FrMn(HSO4)(SO4)·2H2O (P1, no. 1); r²SCAN+U; formation energy: -1.57 eV/atom
AlInMg5 (P4/mmm, no. 123); r²SCAN; formation energy: 0.03 eV/atom
Al12Mg16Sb (Cm, no. 8); r²SCAN; formation energy: -0.01 eV/atom
Sc3SiN (P4/mbm); r²SCAN; formation energy: -1.25 eV/atom
AgHfPdTi (P4mm, no. 99); r²SCAN; formation energy: -0.35 eV/atom
CuNi6Zn3 (P21/m, no. 11); r²SCAN; formation energy: -0.11 eV/atom
Pb7Tl2 (P-31m, no. 162); r²SCAN; formation energy: -0.01 eV/atom
C16H10Cl2N2O4 (P21/c); r²SCAN+rVV10; formation energy: -0.21 eV/atom
F6S2SnZn3 (P-3m1, no. 164); r²SCAN; formation energy: -2.04 eV/atom
Hf4VZn3 (P4/mmm, no. 123); r²SCAN; formation energy: -0.20 eV/atom
Au3BaSn (I4mm, no. 107); r²SCAN; formation energy: -0.58 eV/atom
NpO4Tl2 (I4/mmm, no. 139); r²SCAN+U; formation energy: -2.08 eV/atom